DFT results

Crystal, Space group, Case, Method, Remark, Average DOS within approximately ±0.2 eV of the Fermi level [states/eV per atom]
orthorhombic CaNiGe2, "Cmcm, No. 63", -, r2SCAN+rVV10, -, 0.411
BaCuZn2, Cmcm, +3% biaxial strain in the (100) plane, r2SCAN-L, "doubtful: the average over energy may be far from the value at the Fermi level itself, and can even change the other way", 0.456
tetragonal TaPt6Sn, "P4/mmm, No. 123", -, DFT-LDA, -, 0.552
tetragonal Ti4VIn3, "I4/mmm, No. 139", -, optB86b-vdW, -, 0.645